{"formula": "K3Cu3As2", "sg": "R-3m", "xc": "DD-r2SCANH with spin-orbit coupling", "theoretical band gap [eV]": 2.2}
{"formula": "CaI2", "sg": "P-3m1, no. 164", "xc": "rev-vdW-DF2", "theoretical band gap [eV]": 3.4, "experimental value": "band gap 6.0 eV"}
{"formula": "Ta7Sr4Li5O24", "sg": "R3, no. 146", "xc": "DFT-HSE06", "theoretical band gap [eV]": 4.8}
{"formula": "PdP2", "sg": "C2/c", "xc": "DFT-HSE06", "theoretical band gap [eV]": 1.0, "experimental value": "band gap 0.65 eV"}
{"formula": "AlCuTeSe", "sg": "Pmm2, no. 25", "xc": "DFT-HSE06", "theoretical band gap [eV]": 1.3}
{"formula": "HgCsCl3", "sg": "P4/mbm, no. 127", "xc": "an optimally tuned hybrid with spin-orbit coupling", "theoretical band gap [eV]": 2.5}
{"formula": "BaCl2O4", "sg": "C2, no. 5", "xc": "DD-r2SCANH with spin-orbit coupling", "theoretical band gap [eV]": 5.9}
{"formula": "WTl2O4", "sg": "P-3m1, no. 164", "xc": "r2SCAN+rVV10", "theoretical band gap [eV]": 3.4}